Computed values

When a F–Mn defect pair (F(N)–Mn(Ga)) in wurtzite gallium nitride (space group P63mc) (charge +1, spin 5/2, about Cs symmetry, nucleus: Ga with 4 N at 1.91 to 1.97 Å, 3.2 Å from the atom with the most spin, mean of 2 alike) is calculated with PBEsol on HSE06 geometries, the quadrupole coupling eQVzz/h of ⁶⁹Ga is 8.35 MHz and the net spin on the atom (in its Voronoi cell) is 0.012 electrons.